{"formula": "MgNb2Ir3", "sg": "P4/mmm", "case": "neutral Ir-on-Mg antisite, 24-atom cell", "xc": "HSEsol", "density of electronic states g(E) within roughly 0.4 eV on either side of the Fermi level [states/eV per atom]": 0.725}
{"formula": "Co₂Ni₂Cu₃", "sg": "R3m", "case": "Fe-on-Ni substitution (site 1 of 2), 12.5% Fe doping", "xc": "DFT (r2SCAN)", "density of electronic states g(E) within roughly 0.4 eV on either side of the Fermi level [states/eV per atom]": 0.689, "spin polarization around the Fermi energy [%]": -55.81, "net spin magnetic moment per cell [μ_B]": 21.51, "maximum site-projected spin moment [μ_B]": 3.192}
{"formula": "WPd6Zn", "sg": "P4/mmm", "case": "neutral W-on-Zn antisite, 32-atom cell", "xc": "BLYP", "density of electronic states g(E) within roughly 0.4 eV on either side of the Fermi level [states/eV per atom]": 0.778}
{"formula": "Zr2VCo3", "sg": "R-3m", "xc": "AM05", "density of electronic states g(E) within roughly 0.4 eV on either side of the Fermi level [states/eV per atom]": 1.026}
{"formula": "Ca3Pd7Ag2", "sg": "C2/m", "case": "neutral Pd vacancy (7-fold site), 36-atom cell", "xc": "hybrid DFT (HSE06)", "density of electronic states g(E) within roughly 0.4 eV on either side of the Fermi level [states/eV per atom]": 0.271}
{"formula": "Y₃Ag₃Al₇Ge", "sg": "P1", "case": "pair in the far arrangement", "xc": "DFT-PBEsol", "density of electronic states g(E) within roughly 0.4 eV on either side of the Fermi level [states/eV per atom]": 0.390}
{"formula": "orthorhombic MnAl₆", "case": "Au-on-Al substitution (site 1 of 3), 1 out of 24", "xc": "DFT (r2SCAN)", "density of electronic states g(E) within roughly 0.4 eV on either side of the Fermi level [states/eV per atom]": 0.390}
{"formula": "PdPtGe2S8", "sg": "C2/m", "xc": "DFT (LDA)", "remark": "doubtful: it relaxed to a cell whose proportions differ from the given one's by over 8%", "density of electronic states g(E) within roughly 0.4 eV on either side of the Fermi level [states/eV per atom]": 0.141}
{"formula": "Sc₆GeAs₂Te₃", "sg": "P-1", "case": "neutral vacant Te site (site 1 of 2), supercell of 36 atoms", "xc": "SOGGA", "density of electronic states g(E) within roughly 0.4 eV on either side of the Fermi level [states/eV per atom]": 0.458}
{"formula": "TiRuSi", "sg": "Pnma", "case": "As substituting for Si, 1 in 8", "xc": "r²SCAN+rVV10", "density of electronic states g(E) within roughly 0.4 eV on either side of the Fermi level [states/eV per atom]": 0.473}
{"formula": "Pt₅Ni₂Si", "sg": "Pbam", "case": "neutral vacant Pt site (next to 4 Ni, 7 Pt and 1 Si), supercell of 32 atoms", "xc": "DFT (r2SCAN)", "density of electronic states g(E) within roughly 0.4 eV on either side of the Fermi level [states/eV per atom]": 0.680, "spin polarization around the Fermi energy [%]": -42.90, "net spin magnetic moment per cell [μ_B]": 10.95, "maximum site-projected spin moment [μ_B]": 1.120}
{"formula": "TiCu2Al", "sg": "Fm-3m", "case": "Re substituting for Cu, 25% Re", "xc": "r²SCAN+rVV10", "density of electronic states g(E) within roughly 0.4 eV on either side of the Fermi level [states/eV per atom]": 0.492}